First-principles data

* H_i in a melt-quenched a-InGaZnO4 model, dT/dt = -270 K/ps during the quench, charge -1, with H bonded to Ga at 1.56 Å, and 2.60 Å from the nearest O: DFT (r2SCAN) (remark: a learned potential made the glass; this method's wavenumbers just missed their lab check) ω_max of H (harmonic) 1899 cm^-1, H Bader charge -0.39 e
* W2N in I41/amd, tetragonal, random substitution of nitrogen by chlorine, 6.2 per 100 lattice sites, or 19% of the N sites: DFT-PBEsol (remark: the lattice partly rebuilt itself on relaxing; a cell changed shape, which a film might not allow; not fully relaxed) DOS at E_F 0.50 states/(eV atom)
* reconstructed, initially bare β-Ga2O3(010) surface with 0.7 HF/nm² adsorbed, reaction HF(g) → HF(surface, split or whole), 1.37 nm² cell: r2SCAN+rVV10 (remark: not checked against measurements; a rebuilt layer, which a real surface needn't reach) coverage-averaged reaction energy, 0 → this coverage -2.55 eV
* Al substituting for one Sc atom at a depth of 4.8 Å in Sc-terminated ScSi(010), axes c < a < b: rev-vdW-DF2 (remark: this method missed its lab check on pure metals; run without spin, though it may be magnetic) substitutional formation energy E_form (Al supplied by solid aluminum, Sc removed to solid scandium) 2.42 eV
* α-cristobalite SiO2(101) surface with a single-silanol density of 4.9 nm⁻², reaction O-Si(nPr)Cl2* + H → O-Si(nPr)Cl* + HCl (ligand's removal by a hydrogen atom; following O-H* + Si(nPr)Cl3 → O-Si(nPr)Cl2* + HCl; the grafted Si is bonded to one O of the surface), 1.63 nm² cell: RPBE//r2SCAN+rVV10 (remark: not checked against measurements) precursor-state adsorption energy before reaction (negative = bound) 0.04 eV, reaction energy with both reactants and products at infinite separation -0.04 eV, pre-desorption reaction energy, from separated reactants to adsorbed products -0.06 eV, desorption energy of the gaseous product 0.03 eV
* Si0.5Ge0.5(100)-(2×1), with one H on each dimer atom, etch step (*Ge)(*GeH)(*Si)Si(OH) + H2O(g) → (*Ge)(*Si)Si(OH)2 + *GeH2 (H2O breaking the Si-Ge dimer bond), at the Si that starts bonded to O at 1.66, Si at 2.36, Ge at 2.40 and Ge at 2.46 Å, whose 2.46 Å bond breaks, 1.22 nm² cell: r2SCAN+rVV10 (remark: not checked against measurements; one random arrangement of the alloy) adsorption energy of the pre-reaction complex (negative if exothermic) -0.48 eV, product energy relative to the separated reactants -1.06 eV
* amorphous In-Ga-O with In:Ga = 1:2, Ga atom (bonded to 4 O at 1.85 to 1.91 Å), defect-free, quenched sample 1: HSE06 on r2SCAN geometries (remark: such values missed their lab check; a learned potential made the glass) nuclear quadrupole coupling constant C_Q of ⁷¹Ga 15.3 MHz
* uncovered Cu(111) compared with a SiOCH surrogate, methylated amorphous SiO2 carrying 2.8 Si-bound CH3 and 1.4 OH per nm², initial uptake of bis(ethylcyclopentadienyl)ruthenium after the inhibitor tris(dimethylamino)(methyl)silane (100 Pa; a layer with a one-molecule gap in each cell wherever it stays, which leaves SiOCH with none), precursor at 10 Pa: transition-state theory on r2SCAN+rVV10 (no better than guessing on published processes) (remark: this method missed its lab check on sticking probabilities; first steps on ideal surfaces, not a film's selectivity; one patch of a glass that a learned potential made; the limits are for a further step that takes 1 s or no time; the slab may have a lower form; this approach missed its lab check on selectivity; uptake on Cu(111) may be too high; uptake on SiOCH may be too high) lower estimate of log10 of the relative uptake rate, Cu(111) vs. SiOCH, at T = 150 °C 16.4, upper limit of log10(R_Cu(111)/R_SiOCH) for uptake at 150 °C 22.8